First-principles data

Calculations on an O atom (neighbours Zn at 1.92 Å (which has 4 O), Zn at 1.94 Å (4 O), Zn at 1.96 Å (4 O), Zn at 2.02 Å (4 O)) in non-crystalline In-Zn oxide of metal composition In:Zn = 1:5 (defect-free, quenched sample 2, 1 eV broadening, energy scale calibrated to ZnO's measured peak) with r2SCAN with half a core hole (remark: not checked against measurements; a learned potential made the glass) yield an O K-edge absorption cross section at the 1st of 2 peaks of 0.99 Mb and a σ_peak (O K-edge, 2nd of 2 peaks) of 1.06 Mb. With LAK with a full core hole on r2SCAN geometries, we obtain for an O atom (neighbours Ga at 1.81 Å (which has 4 O), Ga at 1.84 Å (4 O), Zn at 2.11 Å (4 O); 3.52 Å from the defect) at an O vacancy (charge +2; the missing O was bonded to 2 Ga and 1 Zn; nearest metals Zn at 2.5 Å, Ga at 2.9 Å, Ga at 2.9 Å, Zn at 2.9 Å and Ga at 3.1 Å) in non-crystalline Ga-Zn oxide of metal composition Ga:Zn = 1:1 (1 eV broadening, energy scale calibrated to ZnO's measured peak) (remark: not checked against measurements; a learned potential made the glass; includes a lasting rearrangement of the glass) an O K-edge absorption cross section at the 1st of 3 peaks of 1.13 Mb, a σ_peak (O K-edge, 2nd of 3 peaks) of 0.75 Mb and an O K-edge absorption cross section at the 3rd of 3 peaks of 0.49 Mb. With r2SCAN with a full core hole, we obtain for an O atom (neighbours Zn at 1.97 Å (which has 5 O), Ga at 1.97 Å (4 O), In at 2.19 Å (3 O), In at 2.22 Å (6 O); 3.6 Å from the defect) at an O vacancy (charge 0; the missing O was bonded to 3 In; nearest metals In at 1.5 Å, In at 2.3 Å, In at 2.8 Å, In at 3.8 Å and In at 3.9 Å) in amorphous multicomponent oxide with In, Ga and Zn cations in a mole ratio of 4:1:1 (1 eV broadening, energy scale calibrated to ZnO's measured peak) (remark: not checked against measurements; a learned potential made the glass; includes a lasting rearrangement of the glass) an O K-edge absorption cross section at the 1st of 3 peaks of 1.00 Mb, a σ_peak (O K-edge, 2nd of 3 peaks) of 0.94 Mb and an O K-edge absorption cross section at the 3rd of 3 peaks of 0.47 Mb. With r2SCAN with a full core hole, we obtain for an O atom (neighbours In at 2.05 Å (which has 5 O), In at 2.11 Å (6 O), In at 2.12 Å (6 O)) in non-crystalline In-Zn oxide of metal composition In:Zn = 5:1 (defect-free, quenched sample 1, 1 eV broadening, energy scale calibrated to ZnO's measured peak) (remark: not checked against measurements; a learned potential made the glass) an O K-edge absorption cross section at the 1st of 2 peaks of 0.82 Mb and a σ_peak (O K-edge, 2nd of 2 peaks) of 0.80 Mb. Calculations on an O atom (of a hydroxyl; neighbours Ga at 1.98 Å (which has 4 O), Zn at 2.25 Å (5 O), In at 2.29 Å (6 O); H at 0.975 Å; 0.97 Å from the defect) at interstitial H (charge +1; as a hydroxyl; nearest metals Ga at 2.4 Å, Zn at 2.6 Å, Zn at 2.7 Å, In at 2.7 Å and Ga at 3.0 Å) in amorphous In-Ga-Zn oxide (In:Ga:Zn = 2:1:3) (1 eV broadening, energy scale calibrated to ZnO's measured peak) with r2SCAN with half a core hole (remark: not checked against measurements; a learned potential made the glass) yield an O K-edge absorption cross section at the 1st of 2 peaks of 1.11 Mb and a σ_peak (O K-edge, 2nd of 2 peaks) of 1.63 Mb. Calculations on an O atom (of a hydroxyl; neighbours Ga at 1.94 Å (which has 4 O), Zn at 2.04 Å (4 O); H at 0.970 Å; 0.97 Å from the defect) at interstitial H (charge +1; as a hydroxyl; nearest metals Ga at 2.5 Å, Zn at 2.5 Å, In at 3.0 Å, Ga at 3.4 Å and In at 3.4 Å) in amorphous multicomponent oxide with In, Ga and Zn cations in a mole ratio of 1:4:1 (1 eV broadening, energy scale calibrated to ZnO's measured peak) with r2SCAN with a full core hole (remark: not checked against measurements; a learned potential made the glass) yield an O K-edge absorption cross section at the 1st of 2 peaks of 1.65 Mb and a σ_peak (O K-edge, 2nd of 2 peaks) of 0.70 Mb. Calculations on an O atom (neighbours Ga at 1.90 Å (which has 4 O), In at 2.11 Å (5 O), In at 2.21 Å (6 O), Zn at 2.25 Å (5 O); 3.72 Å from the defect) at an O vacancy (charge 0; the missing O was bonded to 2 In, 1 Ga and 1 Zn; nearest metals Ga at 2.2 Å, Zn at 2.2 Å, In at 2.3 Å, In at 2.6 Å and In at 3.0 Å) in amorphous multicomponent oxide with In, Ga and Zn cations in a mole ratio of 2:1:1 (1 eV broadening, energy scale calibrated to ZnO's measured peak) with LAK with a full core hole on r2SCAN geometries (remark: not checked against measurements; a learned potential made the glass; includes a lasting rearrangement of the glass) yield an O K-edge absorption cross section at the 1st of 3 peaks of 1.01 Mb, a σ_peak (O K-edge, 2nd of 3 peaks) of 0.84 Mb and an O K-edge absorption cross section at the 3rd of 3 peaks of 0.45 Mb. Calculations on an O atom (neighbours Zn at 2.01 Å (which has 4 O), Zn at 2.03 Å (4 O), Zn at 2.03 Å (4 O), In at 2.06 Å (5 O)) in amorphous InGaZnO4 cooled from the melt at 270 K/ps (defect-free, quenched sample 5, 1 eV broadening, energy scale calibrated to ZnO's measured peak) with r2SCAN with half a core hole (remark: not checked against measurements; a learned potential made the glass) yield an O K-edge absorption cross section at the 1st of 4 peaks of 0.94 Mb, a σ_peak (O K-edge, 2nd of 4 peaks) of 0.94 Mb, an O K-edge absorption cross section at the 3rd of 4 peaks of 1.18 Mb and a maximum cross-section of the 4th of 4 peaks in the O K-edge absorption spectrum of 0.46 Mb. With r2SCAN with a full core hole, we obtain for an O atom (neighbours Ga at 1.92 Å (which has 4 O), In at 2.05 Å (5 O), In at 2.14 Å (6 O)) in non-crystalline In-Ga oxide of metal composition In:Ga = 1:2 (defect-free, quenched sample 2, 1 eV broadening, energy scale calibrated to ZnO's measured peak) (remark: not checked against measurements; a learned potential made the glass) an O K-edge absorption cross section at the 1st of 3 peaks of 0.85 Mb, a σ_peak (O K-edge, 2nd of 3 peaks) of 0.82 Mb and an O K-edge absorption cross section at the 3rd of 3 peaks of 0.47 Mb. With r2SCAN with a full core hole, we obtain for an O atom (of a hydroxyl; neighbours Zn at 2.01 Å (which has 4 O), Zn at 2.05 Å (4 O), Zn at 2.16 Å (4 O); H at 1.002 Å; 1.0 Å from the defect) at interstitial H (charge +1; as a hydroxyl; nearest metals Zn at 2.3 Å, Zn at 2.3 Å, Zn at 2.4 Å, Zn at 2.6 Å and Zn at 2.9 Å) in amorphous Ga-Zn oxide (Ga:Zn = 1:5) (1 eV broadening, energy scale calibrated to ZnO's measured peak) (remark: not checked against measurements; a learned potential made the glass) an O K-edge absorption cross section at the 1st of 3 peaks of 1.08 Mb, a σ_peak (O K-edge, 2nd of 3 peaks) of 1.47 Mb and an O K-edge absorption cross section at the 3rd of 3 peaks of 0.36 Mb. Calculations on an O atom (neighbours Zn at 2.04 Å (which has 5 O), In at 2.08 Å (5 O), In at 2.14 Å (6 O), Zn at 2.22 Å (5 O)) in non-crystalline In-Zn oxide of metal composition In:Zn = 2:1 (defect-free, quenched sample 1, 1 eV broadening, energy scale calibrated to ZnO's measured peak) with r2SCAN with half a core hole (remark: not checked against measurements; a learned potential made the glass) yield an O K-edge absorption cross section at the 1st of 5 peaks of 0.73 Mb, a σ_peak (O K-edge, 2nd of 5 peaks) of 0.93 Mb, an O K-edge absorption cross section at the 3rd of 5 peaks of 0.78 Mb, a maximum cross-section of the 4th of 5 peaks in the O K-edge absorption spectrum of 0.76 Mb and a maximum cross-section of the 5th of 5 peaks in the O K-edge absorption spectrum of 0.53 Mb. With LAK with a full core hole on r2SCAN geometries, we obtain for an O atom (of a hydroxyl; neighbours Zn at 2.06 Å (which has 4 O), Zn at 2.07 Å (4 O), Zn at 2.12 Å (4 O); H at 0.972 Å; 0.97 Å from the defect) at interstitial H (charge +1; as a hydroxyl; nearest metals Zn at 2.3 Å, Zn at 2.4 Å, Zn at 2.5 Å, Zn at 2.8 Å and In at 3.3 Å) in non-crystalline In-Zn oxide of metal composition In:Zn = 1:3 (1 eV broadening, energy scale calibrated to ZnO's measured peak) (remark: not checked against measurements; a learned potential made the glass; includes a lasting rearrangement of the glass) an O K-edge absorption cross section at the 1st of 3 peaks of 1.28 Mb, a σ_peak (O K-edge, 2nd of 3 peaks) of 1.26 Mb and an O K-edge absorption cross section at the 3rd of 3 peaks of 0.41 Mb. With LAK with a full core hole on r2SCAN geometries, we obtain for an O atom (neighbours Ga at 1.92 Å (which has 5 O), In at 2.06 Å (6 O), In at 2.13 Å (6 O)) in amorphous In-Ga oxide (In:Ga = 2:1) (defect-free, quenched sample 3, 1 eV broadening, energy scale calibrated to ZnO's measured peak) (remark: not checked against measurements; a learned potential made the glass) an O K-edge absorption cross section at the 1st of 3 peaks of 0.75 Mb, a σ_peak (O K-edge, 2nd of 3 peaks) of 0.76 Mb and an O K-edge absorption cross section at the 3rd of 3 peaks of 0.49 Mb. Calculations on an O atom (neighbours Ga at 1.85 Å (which has 4 O), Zn at 1.92 Å (4 O), Zn at 1.94 Å (4 O)) in amorphous Ga-Zn oxide (Ga:Zn = 1:2) (defect-free, quenched sample 1, 1 eV broadening, energy scale calibrated to ZnO's measured peak) with LAK with a full core hole on r2SCAN geometries (remark: not checked against measurements; a learned potential made the glass) yield an O K-edge absorption cross section at the 1st of 5 peaks of 0.96 Mb, a σ_peak (O K-edge, 2nd of 5 peaks) of 0.86 Mb, an O K-edge absorption cross section at the 3rd of 5 peaks of 0.56 Mb, a maximum cross-section of the 4th of 5 peaks in the O K-edge absorption spectrum of 0.52 Mb and a maximum cross-section of the 5th of 5 peaks in the O K-edge absorption spectrum of 0.38 Mb. With r2SCAN with half a core hole, we obtain for an O atom (neighbours Ga at 1.81 Å (which has 4 O), Zn at 2.01 Å (4 O), Zn at 2.06 Å (5 O), In at 2.24 Å (7 O)) in amorphous multicomponent oxide with In, Ga and Zn cations in a mole ratio of 1:2:1 (defect-free, quenched sample 5, 1 eV broadening, energy scale calibrated to ZnO's measured peak) (remark: not checked against measurements; a learned potential made the glass) an O K-edge absorption cross section at the 1st of 4 peaks of 0.63 Mb, a σ_peak (O K-edge, 2nd of 4 peaks) of 1.01 Mb, an O K-edge absorption cross section at the 3rd of 4 peaks of 1.00 Mb and a maximum cross-section of the 4th of 4 peaks in the O K-edge absorption spectrum of 1.09 Mb. With LAK with a full core hole on r2SCAN geometries, we obtain for an O atom (neighbours Ga at 1.81 Å (which has 4 O), Zn at 2.06 Å (5 O), In at 2.23 Å (6 O), In at 2.31 Å (6 O); 2.72 Å from the defect) at an O vacancy (charge +2; the missing O was bonded to 1 In, 2 Ga and 1 Zn; nearest metals Zn at 2.4 Å, Ga at 2.5 Å, In at 2.8 Å, Ga at 2.9 Å and Ga at 3.5 Å) in amorphous multicomponent oxide with In, Ga and Zn cations in a mole ratio of 3:2:1 (1 eV broadening, energy scale calibrated to ZnO's measured peak) (remark: not checked against measurements; a learned potential made the glass) an O K-edge absorption cross section at the 1st of 3 peaks of 1.07 Mb, a σ_peak (O K-edge, 2nd of 3 peaks) of 0.81 Mb and an O K-edge absorption cross section at the 3rd of 3 peaks of 0.56 Mb. With LAK with a full core hole on r2SCAN geometries, we obtain for an O atom (neighbours Zn at 1.95 Å (which has 4 O), Zn at 1.96 Å (4 O), Zn at 2.01 Å (4 O), In at 2.28 Å (7 O)) in non-crystalline In-Zn oxide of metal composition In:Zn = 1:2 (defect-free, quenched sample 3, 1 eV broadening, energy scale calibrated to ZnO's measured peak) (remark: not checked against measurements; a learned potential made the glass) an O K-edge absorption cross section at the 1st of 3 peaks of 0.93 Mb, a σ_peak (O K-edge, 2nd of 3 peaks) of 0.99 Mb and an O K-edge absorption cross section at the 3rd of 3 peaks of 0.39 Mb. Calculations on an O atom (neighbours Zn at 1.90 Å (which has 4 O), Zn at 1.97 Å (4 O), In at 2.11 Å (6 O)) in amorphous multicomponent oxide with In, Ga and Zn cations in a mole ratio of 1:3:6 (defect-free, quenched sample 8, 1 eV broadening, energy scale calibrated to ZnO's measured peak) with r2SCAN with half a core hole (remark: not checked against measurements; a learned potential made the glass) yield an O K-edge absorption cross section at the 1st of 2 peaks of 1.05 Mb and a σ_peak (O K-edge, 2nd of 2 peaks) of 0.95 Mb. Calculations on an O atom (neighbours Ga at 1.81 Å (which has 4 O), Ga at 1.85 Å (4 O), Zn at 1.99 Å (4 O)) in non-crystalline Ga-Zn oxide of metal composition Ga:Zn = 5:1 (defect-free, quenched sample 2, 1 eV broadening, energy scale calibrated to ZnO's measured peak) with r2SCAN with half a core hole (remark: not checked against measurements; a learned potential made the glass) yield an O K-edge absorption cross section at the 1st of 4 peaks of 0.90 Mb, a σ_peak (O K-edge, 2nd of 4 peaks) of 1.13 Mb, an O K-edge absorption cross section at the 3rd of 4 peaks of 1.07 Mb and a maximum cross-section of the 4th of 4 peaks in the O K-edge absorption spectrum of 0.63 Mb. Calculations on an O atom (neighbours Ga at 1.81 Å (which has 4 O), Zn at 1.95 Å (4 O), In at 2.05 Å (5 O)) in amorphous multicomponent oxide with In, Ga and Zn cations in a mole ratio of 1:1:2 (defect-free, quenched sample 6, 1 eV broadening, energy scale calibrated to ZnO's measured peak) with r2SCAN with a full core hole (remark: not checked against measurements; a learned potential made the glass) yield an O K-edge absorption cross section at the 1st of 3 peaks of 0.65 Mb, a σ_peak (O K-edge, 2nd of 3 peaks) of 0.92 Mb and an O K-edge absorption cross section at the 3rd of 3 peaks of 0.84 Mb.